With HSE06 ΔSCF on r²SCAN+rVV10 geometries, we obtain for a surface Hf atom (bonded to 6 O, and to Cl of the adsorbate; 1.8 Å below the adsorbate-free surface's top heavy atom; one of 3 alike) beside reacted HfCl4 (split into Cl3Hf (on Hf and O) and Cl (on Hf)) on (-111)-oriented monoclinic HfO2 after surface hydroxylation (2.3 × 10¹⁴ terminal and 2.3 × 10¹⁴ bridging OH groups/cm²) (adsorbate coverage of 0.76 per nm²) (remark: its lab check passed, but had no case like this; other products may be lower; less sure for a transition metal in a compound) a Hf 4f7/2 relative binding energy (substrate line set to zero) of 0.11 eV.